DFT results

Q: What does GGA-PBEsol give for a Zr atom occupying a Ca lattice site in Ba-Ca-Mg compound Ba2CaMg3 (P4/mmm) (25% Zr)?
A: The average DOS within approximately ±0.4 eV of the Fermi level is 0.968 states/eV per atom.

Q: What does r²SCAN give for a neutral Hf vacancy in HfZrNb2N4 (P-6m2) (32-atom cell)?
A: The average DOS within approximately ±0.4 eV of the Fermi level is 0.300 states/eV per atom.

Task: estimate the GGA-PBEsol result for Sc4AsBi3 (Cmmm).
Answer: average DOS within approximately ±0.4 eV of the Fermi level 0.259 states/eV per atom

Task: estimate the GAM result for Sc2HfIr9 (P4/mmm).
Answer: average DOS within approximately ±0.4 eV of the Fermi level 0.916 states/eV per atom

Task: estimate the r2SCAN+SOC result for a neutral interstitial C atom in Ca-Hf-Pt-Ga compound Ca2HfPt4Ga3 (P-4m2) (30-atom cell).
Answer: average DOS within approximately ±0.4 eV of the Fermi level 0.372 states/eV per atom

Task: estimate the r2SCAN-L result for the zirconium titanium nitride Zr5TiN6 (P-3m1).
Answer: average DOS within approximately ±0.4 eV of the Fermi level 0.358 states/eV per atom

Task: estimate the SOGGA11 result for a Pt atom occupying a Pd lattice site in Y-Pd-Au-Al compound Y2PdAu3Al4 (P-4m2) (1 in 4).
Answer: average DOS within approximately ±0.4 eV of the Fermi level 0.461 states/eV per atom

Q: What does HSE give for a Pd atom occupying a Ni lattice site in La-Ir-Ni compound LaIr3Ni2 (P6/mmm) (1 in 12)?
A: The average DOS within approximately ±0.4 eV of the Fermi level is 0.560 states/eV per atom.